We ran DFT (r2SCAN) on triclinic Cr2Li9N7 (No. 1) and found that its ΔHf is -0.72 eV/atom.
We ran hybrid DFT (HSE06) on monoclinic Sn2In3Li3Si (No. 9) and found that its calculated E_gap is 0.34 eV.
When NpFeSi (Pnma) is calculated with DFT (r2SCAN), the volume is 16.9 Å3/atom.
When orthorhombic SrBa2Cl6 (No. 71) is calculated with DD-r²SCANH with spin-orbit coupling, the offset of the lowest direct gap above the band gap computed with DD-r²SCANH is 0.03 eV.
We ran constrained RPA (on PBEsol's bands without spin) on monoclinic VKOF3 (No. 8) and found that its U_cRPA (frontier d bands) is 4.2 eV, its frontier d-band interaction-to-bandwidth ratio U/W (cRPA) is 5.64 and its energy cost of moving an electron between two ions divided by the hopping broadening of its orbitals is 5.28.
We ran hybrid DFT (HSE06) on Y2Cr2O7 (I41/a) and found that its ΔHf is -2.76 eV/atom.
We ran DFT (r2SCAN) on tetragonal PbMgRbCs (No. 129) and found that its ΔHf is -0.18 eV/atom.
When cubic Rh4Co3Fe (No. 229) is calculated with DFT (PBE), the calculated E_gap is 0.00 eV.
We ran DFT (r2SCAN) on tetragonal Fe2MnSe4 (No. 82) and found that its highest magnetic moment on any atom is 4.24 Bohr magnetons, its magnetization is 0.34 T and its energy of the lowest non-ferromagnetic order relative to the ferromagnetic state is -390.6 meV per magnetic atom.
We ran r²SCAN+rVV10 on rhombohedral Tc2BiKO6 (No. 146) and found that its volume is 12.4 Å3/atom.
We ran r²SCAN with independent particles and HSE06's gap, at 589 nm on K2Tl4(CO3)3 (Cm) (gap: HSE06, wavelength: 589, thickness: 500) and found that its refractive index at 589 nm (for photon energies below the direct gap) is 1.91 and its Δn at 589 nm (for hν < direct Eg) is 0.196.
We ran DFT (r2SCAN) on tetragonal lead metatantalate (No. 123) and found that its net magnetization is 0.00 Bohr magnetons per atom.
When monoclinic ReNbLa2N6 (No. 7) is calculated with r²SCAN+rVV10, the theoretical density is 8.17 g/cm3, the energy relative to competing phases is -26 meV atom⁻¹ and the atomisation energy per atom is 6.44 eV/atom.
We ran r²SCAN+rVV10 on monoclinic OsCsTeO6 (No. 13) and found that its net magnetization is 0.00 Bohr magnetons per atom.
We ran DFT (r2SCAN) on rhombohedral BC6 (No. 166) and found that its ΔHf is 0.28 eV/atom.
We ran DFT (r2SCAN) on hexagonal TaGdB4 (No. 191) and found that its modulus of rigidity is 219.1 GPa and its tensile modulus is 498 GPa.
When orthorhombic SnSrBa (No. 62) is calculated with hybrid DFT (HSE06), the calculated smallest valence-to-conduction band separation at the same k-point is 0.47 eV, the theoretical density is 4.57 g/cm3 and the energy relative to competing phases is -30 meV atom⁻¹.
When Ba2LuO3F (P4/nmm) is calculated with HSEsol, the ΔHf is -3.39 eV/atom.
When K2SrCdSb2 (Pmc21) is calculated with r²SCAN+rVV10, the calculated E_gap is 0.71 eV.
We ran r²SCAN+U on monoclinic TcNiF6 (No. 14) and found that its energy difference ΔE = E(AFM) − E(FM) with both states in the same structure is -21.4 meV per magnetic atom, its change in ferromagnetic stabilization energy per 1% increase in volume is 1.92 meV per magnetic atom, its ratio of magnetic moment magnitudes, parallel to antiparallel spin order is 1.02, its volume expansion with ferromagnetically aligned spins relative to antiferromagnetically aligned spins is 1.71 %, its unsigned change in the stabilisation energy of parallel over antiparallel spins under +1% volumetric strain is 1.92 meV per magnetic atom and its magnitude of the volume change needed to make the two magnetic orders degenerate is 9.9 %.
When BaCa(CO3)2 (R3m) is calculated with hybrid DFT (HSE06), the calculated smallest valence-to-conduction band separation at the same k-point is 5.98 eV.
We ran DFT (PBEsol) on hexagonal CoBa3N3 (No. 176) and found that its volume is 21.1 Å3/atom.
We ran DFT (r2SCAN) on orthorhombic SnK2As2 (No. 72) and found that its high-frequency dielectric constant ε∞ (r2SCAN) is 6.06.
When trigonal ReCrTaB6 (No. 156) (no spin) is calculated with DFT (r2SCAN), the volume is 8.9 Å3/atom.
When LaGdNi2 (Amm2) is calculated with DFT (r2SCAN), the ΔHf is -0.28 eV/atom.
We ran r²SCAN+U on orthorhombic CoFeO4H2 (No. 43) and found that its volume is 8.1 Å3/atom.
When tetragonal SmKSe4 (No. 125) is calculated with DFT (PBE) (remark: 4f moments left out), the net magnetization is 0.00 Bohr magnetons per atom.
When rock-salt nickel monoxide (start: HSE06) is calculated with spin-polarised G0W0 from HSE06 (with PBE+U's spin-orbit coupling added), the HSE06+G0W0 band gap with spin-orbit coupling is 5.00 eV, the conduction-band-edge exchange splitting ΔEex (G₀W₀/HSE06 + SOC) is 0.00 eV and the offset of the lowest unoccupied d level above the conduction band edge from HSE06-based G₀W₀ including spin-orbit coupling is 0.53 eV.
We ran DFT (PBE) on orthorhombic Ga3IrTh2 (No. 51) (no spin) and found that its theoretical density is 10.92 g/cm3, its atomisation energy per atom is 5.30 eV/atom and its DOS at EF is 0.74 per eV per atom.
When orthorhombic NiPrSrO4 (No. 65) is calculated with DFT (r2SCAN) (remark: 4f moments left out), the net magnetization is 0.00 Bohr magnetons per atom.
When AgI3 (R-3m) is calculated with hybrid DFT (HSE06), the calculated E_gap is 0.74 eV.
When tetragonal SnTiMg (No. 129) is calculated with DFT (r2SCAN), the highest magnetic moment on any atom is 0.99 Bohr magnetons, the magnetization is 0.00 T, the absolute value of the spin polarization at EF is 0.0 % and the energy of the lowest non-ferromagnetic order relative to the ferromagnetic state is -4 meV per magnetic atom.